compound, case, functional, remark, quadrupolar coupling C_Q(²H) [MHz], asymmetry parameter of the nuclear quadrupole interaction
amorphous In-Ga mixed oxide with a molar In-to-Ga ratio of 1:5, "H atom (of a hydroxyl; nearest O at 0.995 and 1.57 Å; its O has Ga at 1.95 Å (which has 4 O), Ga at 2.24 Å (5 O), In at 2.24 Å (6 O)) at interstitial H (charge +1; as a hydroxyl; nearest metals Ga at 2.4 Å, Ga at 2.5 Å, Ga at 2.6 Å, In at 2.8 Å and Ga at 2.8 Å)", LAK on r²SCAN geometries, "such values missed their lab check, which had only other elements; a learned potential made the glass", 0.191, 0.01